Calculated properties

MnSbO4 in P2/c; r²SCAN; average volume per atom: 11 Å^3/atom
B-type yttria, Ba-on-Y substitution (Ba_Y) (site 2 of 3), 1 of 12 replaced; GGA-PBEsol; M_tot per cell: 1 Bohr magnetons; maximum local spin moment: 0.330 Bohr magnetons